Calculations on the Oᵢ defect in Ag₅(PO₄)Se [P4/nmm] (growth conditions most conducive to defect formation) with r2SCAN with HSE06 band edges (remark: further charges may be stable) yield an energy of formation for net charge 0 with the electron chemical potential at the VBM of 1.60 eV, an energy of formation for net charge -1 with the electron chemical potential at the VBM of 3.07 eV and an energy of formation for net charge -2 with the electron chemical potential at the VBM of 4.40 eV. Calculations on the Va(Ba) defect in Ba₂SrSeO₆ [Fm3̄m] (growth conditions most conducive to defect formation) with r2SCAN with HSE06 band edges yield an energy of formation for net charge +1 with the electron chemical potential at the VBM of 3.23 eV, an energy of formation for net charge -1 with the electron chemical potential at the VBM of 4.91 eV and an energy of formation for net charge -2 with the electron chemical potential at the VBM of 6.08 eV. Calculations on interstitial In in In2Se3 [Imm2] (in the growth that favours it most) with r2SCAN+rVV10 with HSE06 band edges (remark: further charges may be stable) yield an energy of formation for net charge +3 with the electron chemical potential at the VBM of -0.69 eV and an energy of formation for net charge +1 with the electron chemical potential at the VBM of 1.07 eV. Calculations on the Mo(W) defect in ordered W₀.₅Mo₀.₅Se₂ [P6̄m2] (growth conditions most conducive to defect formation) with r2SCAN+rVV10 with HSE06 band edges yield an energy of formation for net charge 0 with the electron chemical potential at the VBM of -0.05 eV. With r2SCAN with HSE06 band edges, we obtain for the Hᵢ defect in chalcopyrite CdSiP₂ (growth conditions most conducive to defect formation) an energy of formation for net charge +1 with the electron chemical potential at the VBM of 0.47 eV and an energy of formation for net charge -1 with the electron chemical potential at the VBM of 3.39 eV. Calculations on the Ta(Zn) defect in Zn₂TaN₃ [Cmc2₁] (equilibrated with the crystal's decomposition phases) with r2SCAN with HSE06 band edges yield an energy of formation for net charge +3 with the electron chemical potential at the VBM of -3.70 eV, an energy of formation for net charge +2 with the electron chemical potential at the VBM of -1.72 eV, an energy of formation for net charge +1 with the electron chemical potential at the VBM of 0.33 eV, an energy of formation for net charge 0 with the electron chemical potential at the VBM of 3.38 eV and an energy of formation for net charge -1 with the electron chemical potential at the VBM of 6.74 eV. With r2SCAN with HSE06 band edges, we obtain for the Va(Se) defect in Cu₂Al₂TeSe₃ [C2] (Wyckoff 4c, x = 0.25, y = 0.26, z = 0.75, in the chemical potential limit that most favors the defect) (remark: further charges may be stable) an energy of formation for net charge +2 with the electron chemical potential at the VBM of 1.40 eV, an energy of formation for net charge +1 with the electron chemical potential at the VBM of 2.73 eV, an energy of formation for net charge 0 with the electron chemical potential at the VBM of 2.34 eV, an energy of formation for net charge -1 with the electron chemical potential at the VBM of 3.77 eV, an energy of formation for net charge -2 with the electron chemical potential at the VBM of 5.77 eV and an energy of formation for net charge -3 with the electron chemical potential at the VBM of 8.85 eV. With r2SCAN+rVV10 with HSE06 band edges, we obtain for the As(Se) defect in orthorhombic GeSe (growth conditions most conducive to defect formation) an energy of formation for net charge +1 with the electron chemical potential at the VBM of 1.37 eV, an energy of formation for net charge 0 with the electron chemical potential at the VBM of 1.24 eV and an energy of formation for net charge -1 with the electron chemical potential at the VBM of 1.29 eV. Calculations on the N(Te) defect in Al₂SiTe [I4̄2d] (growth conditions most conducive to defect formation) with r2SCAN+rVV10 with HSE06 band edges yield an energy of formation for net charge 0 with the electron chemical potential at the VBM of 3.88 eV and an energy of formation for net charge -1 with the electron chemical potential at the VBM of 3.93 eV. Calculations on the I(Te) defect in Cd₃BeTe₄ [I4̄2m] (growth conditions most conducive to defect formation) with r2SCAN+rVV10 with HSE06 band edges yield an energy of formation for net charge +1 with the electron chemical potential at the VBM of -0.49 eV and an energy of formation for net charge -1 with the electron chemical potential at the VBM of 3.40 eV. Calculations on the Si(B) defect in NdB₃O₆ [C2/c] (Wyckoff position 8f (0.23, 0.43, 0.08), at the chemical potential limit most favorable to the defect) with r2SCAN with HSE06 band edges yield an energy of formation for net charge +1 with the electron chemical potential at the VBM of -2.97 eV, an energy of formation for net charge 0 with the electron chemical potential at the VBM of 2.47 eV and an energy of formation for net charge -1 with the electron chemical potential at the VBM of 6.43 eV. Calculations on the Va(O) defect in Ti₃O₃N₂ [Cmcm] (8f position, fractional coordinates 0, 0.04, 0.12, with the compound's decomposition products as reservoirs) with r2SCAN with HSE06 band edges (remark: further charges may be stable) yield an energy of formation for net charge +2 with the electron chemical potential at the VBM of -2.30 eV, an energy of formation for net charge +1 with the electron chemical potential at the VBM of 0.39 eV and an energy of formation for net charge 0 with the electron chemical potential at the VBM of 3.11 eV. With r2SCAN with HSE06 band edges, we obtain for O vacancy in Ca5(BO3)3F [Cm] (site 4b at 0.43 0.23 0.24, in the growth that favours it most) (remark: further charges may be stable) an energy of formation for net charge +2 with the electron chemical potential at the VBM of -4.68 eV, an energy of formation for net charge +1 with the electron chemical potential at the VBM of -1.74 eV and an energy of formation for net charge 0 with the electron chemical potential at the VBM of 1.72 eV. Calculations on the Va(Si) defect in AgGaSiS₄ [I4̄] (growth conditions most conducive to defect formation) with r2SCAN with HSE06 band edges (remark: further charges may be stable) yield an energy of formation for net charge -4 with the electron chemical potential at the VBM of 12.33 eV. With r2SCAN+rVV10 with HSE06 band edges, we obtain for the F(Te) defect in AgHg₂AlTe₄ [I4̄2m] (growth conditions most conducive to defect formation) an energy of formation for net charge +1 with the electron chemical potential at the VBM of 1.11 eV, an energy of formation for net charge -1 with the electron chemical potential at the VBM of 2.21 eV, an energy of formation for net charge -2 with the electron chemical potential at the VBM of 3.65 eV and an energy of formation for net charge -3 with the electron chemical potential at the VBM of 4.82 eV. With r2SCAN with HSE06 band edges, we obtain for the Cl(O) defect in GeAs₂O₄ [P2₁/c] (crystallographic site 4e at (0.46, 0.11, 0.75), synthesis conditions most favoring the defect) (remark: further charges may be stable) an energy of formation for net charge +1 with the electron chemical potential at the VBM of -0.51 eV, an energy of formation for net charge 0 with the electron chemical potential at the VBM of 1.62 eV and an energy of formation for net charge -1 with the electron chemical potential at the VBM of 3.65 eV.